DFT results

Crystal & Case & Functional & Result \\
\hline
F-terminated Ge(100)-(2×1) (one F per dimer atom) & etch step (*Ge)2(*GeF)GeF + F2(g) → (*Ge)(*GeF)GeF2 + *GeF (F2 breaking the Ge-Ge back bond), cell area 1.28 nm² & r2SCAN+rVV10 & change in the cell's outward dipole (after the step, with any gaseous product gone, from the surface before the step) -0.10 e Å \\
α-cristobalite SiO$_{2}$(101) surface with 4.9 single silanol groups/nm² & reaction O-AlMeCl* + H2O2 → O-AlCl(OMe)* + H2O (oxidant's insertion; following O-H* + AlMe2Cl → O-AlMeCl* + CH4; the grafted Al is bonded to one O and one OH of the surface), cell area 1.63 nm² & r2SCAN+rVV10 & change in the cell's outward dipole (after the step, with any gaseous product gone, from the surface before the step) -0.07 e Å \\
(110)-oriented silicon in which every top surface atom carries one H atom & etch step (*Si)(*SiH)2SiCl + HF(g) → (*Si)(*SiH)SiClF + *SiH2 (HF breaking the Si-Si chain bond), cell area 1.25 nm² & r2SCAN+rVV10 & change in the cell's outward dipole (at the transition state, from the surface before the step) -0.13 e Å; Hirshfeld charge of the reacting F atom (at the transition state) -0.19 e; Hirshfeld charge of the reacting H atom (at the transition state) 0.02 e; change in the cell's outward dipole (with the products adsorbed, from the surface before the step) -0.08 e Å \\